Calculated properties

A Re-on-Al substitution in aluminium nitride (AlN) (charge -1, spin 5/2, about C3v symmetry, nucleus: N with 3 Al at 1.84 to 1.85 Å and 1 Re at 2.15 Å, 2.15 Å from the atom with the most spin, mean of 3 alike) was studied in r2SCAN on HSE06 geometries, where its C_Q(¹⁴N) equals 0.70 MHz and its spin density integrated over the atom's Voronoi cell equals 0.220 electrons. Within HSE06 hybrid DFT, a Re-on-Ga substitution in gallium(III) nitride (GaN) (charge +2, spin 1, about C3v symmetry, nucleus: N with 4 Ga at 1.93 to 1.96 Å, 3.77 Å from the atom with the most spin, mean of 6 alike) (remark: the sign means little, as η is near 1) is found to have a C_Q(¹⁴N) of -0.18 MHz and an asymmetry of the EFG tensor of 0.91. The complex formed by a vacancy on the B sublattice and a H interstitial defect in boron nitride (BN) (F4̄3m) (charge +1, spin 3/2, about C3v symmetry, nucleus: N with 3 B at 1.53 Å, with the most spin, mean of 3 alike) was studied in r2SCAN on HSE06 geometries (remark: a state with opposed spins is lower; not HSE06's ground state), where its C_Q(¹⁴N) equals 2.54 MHz and its spin density integrated over the atom's Voronoi cell equals 0.623 electrons.